Simulation summary

H adatom on Ru(10-15) precovered with 8.9 H atoms per nm², A = 1.69 nm² by r2SCAN+rVV10//rev-vdW-DF2 (remark: the same calculation in rev-vdW-DF2 missed its lab check on clean surfaces) => formation energy referenced to gas-phase H2 -0.56 eV
H(ads) on Ir(111) predosed with I to 2.9 atoms per nm², A = 1.03 nm² by r2SCAN+rVV10//rev-vdW-DF2 (remark: the same calculation in rev-vdW-DF2 missed its lab check on clean surfaces) => formation energy referenced to gas-phase H2 -0.58 eV, coverage-induced change in adsorption energy from the clean surface (positive if weaker) 0.04 eV